Computed values

Calculations on KGaPbS4 [I-4] (same cell size and shape as KGaSnS4) with SevenNet-l3i5 (machine-learned potential) yield a bulk modulus K of 20 GPa.